{"formula": "non-crystalline InGaZnO4", "case": "Zn atom (bonded to 4 O; 3.58 Å from the defect) at an O vacancy holding one H (charge -1; as H on metal; the missing O was bonded to 2 Ga and 1 Zn; nearest metals Ga at 1.6 Å, Zn at 1.6 Å, Ga at 1.9 Å, Zn at 3.6 Å and Ga at 3.8 Å)", "xc": "LAK on r²SCAN geometries", "remark": "such values missed their lab check; a learned potential made the glass; metals trap two of the electrons, and in HSE06 such forms are almost never as stable as charge +1; includes a lasting rearrangement of the glass", "zinc-67 quadrupolar coupling C_Q [MHz]": 27.7}